TASK predicts that V_O with added N near the a-Al2O3/a-InGaZn4O7 interface (1.0 Å from interface 1 on the amorphous InGaZn4O7 side) (remark: one site in one model; shallow levels aren't counted; includes a wider rearrangement of the stack) has a lowest-formation-energy charge state with the Fermi level at the valence band edge of amorphous InGaZn4O7 of 3 e and an equilibrium charge state at E_F = E_C in a-InGaZn4O7 of -1 e.
DFT (r2SCAN) predicts that an O atom (neighbours Ga at 1.89 Å (which has 4 O), Zn at 1.97 Å (3 O), Zn at 2.09 Å (5 O), In at 2.16 Å (5 O); 2.58 Å from the defect) at an O vacancy (charge +2; the missing O was bonded to 2 In and 2 Zn; nearest metals In at 2.2 Å, In at 2.3 Å, Zn at 2.4 Å, Zn at 2.8 Å and Zn at 3.0 Å) in amorphous oxide with a metal composition of In:Ga:Zn = 3:1:1 (remark: such values missed their lab check; a learned potential made the glass) has a ¹⁷O C_Q of 2.54 MHz and an EFG tensor asymmetry of 0.22.